DFT results

ordered PbS0.75Se0.25 (R-3m), neutral S vacancy (site 2 of 2), 32-atom supercell, elemental reference states / DFT-r2SCAN / formation energy 2.55 eV
Y3TiGa12 (P4/mmm), neutral Ga interstitial, 32-atom cell, from the pure elements / MACE-MPA-0 (machine-learned potential) / formation energy 0.32 eV
HfSn2Pt2S10 (P3m1), neutral Cu interstitial, 45-atom cell, from the pure elements / r²SCAN+rVV10 / formation energy 0.49 eV
Ga2Al5Sb7 (R3m), neutral Al vacancy (site 4 of 5), 42-atom supercell, elemental reference states / DFT-r2SCAN (remark: doubtful) / formation energy 2.89 eV
Y8GaTe4S3 (R-3m), neutral interstitial N, 32-atom supercell, elemental reference states / DFT-HSE06 (remark: doubtful: it includes the strain energy of another functional's geometry) / formation energy -0.83 eV
Au2CuSn4 (C2/m), neutral Sn vacancy (5-fold site), 28-atom supercell, elemental reference states / DFT-HSE06 (remark: doubtful: it includes the strain energy of another functional's geometry) / formation energy 1.21 eV
Ga3Al5P8 (R3m), neutral Ga vacancy (site 1 of 3), 48-atom cell, from the pure elements / DFT-r2SCAN / formation energy 5.08 eV
Mg4AlNbO8 (F-43m), neutral Mg vacancy, 56-atom supercell, elemental reference states / WC (remark: doubtful: it includes the strain energy of another functional's geometry) / formation energy 8.44 eV